PaSb2 (P4/nmm): calculated and measured properties

Lattice constant c. Experiment gives 8.786 Å (ZrSiS type). Calculations give 8.766 Å with DFT (r2SCAN).

Lattice constant a. Experiment gives 4.277 Å (ZrSiS type). Calculations give 4.331 Å with DFT (r2SCAN).